TASK predicts that InGaS2 (C2/c) (remark: doubtful) has a reciprocal of the direction-averaged inverse hole effective mass of 0.548 m₀.